DFT results

compound; case; method; remark; result
substrate-free ZrO₂ film 6 cation layers thick, cut parallel to the (001) plane of the monoclinic P21/c crystal; (2×1) slab cell, clean, 1 Al-for-Zr and 1 F-for-O substitutions per 54 Å² surface unit cell, dopants at the slab centre; r2SCAN+rVV10; not checked against measurements; "average change in bond vectors upon doping, cation layer 1 counted inward from the surface, mean over both sides 0.06 Å; average change in bond vectors upon doping, cation layer 2 counted inward from the surface, mean over both sides 0.09 Å; average change in bond vectors upon doping, cation layer 3 counted inward from the surface, mean over both sides 0.15 Å"
a free-standing (001) film of 6 cation layers cut from polar orthorhombic (Pca21) ZrO2; polar axis c, 1×2 cell, with 2 × (OH⁻ added on the positive face and H⁺ added on the negative face), doped with 1 Zn for Zr and 1 O vacancy per 53 Å² cell, dopants in the middle layers; r2SCAN+rVV10; "not checked against measurements; the doped film is only metastable"; "mean change on doping in the bond vectors of cation layer 1, counted from the polarization's positive face 0.02 Å; mean change on doping in the bond vectors of cation layer 2, counted from the polarization's positive face 0.04 Å; mean change on doping in the bond vectors of cation layer 3, counted from the polarization's positive face 0.17 Å; mean change on doping in the bond vectors of cation layer 4, counted from the polarization's positive face 0.38 Å; mean change on doping in the bond vectors of cation layer 5, counted from the polarization's positive face 0.56 Å; mean change on doping in the bond vectors of cation layer 6, counted from the polarization's positive face 0.50 Å"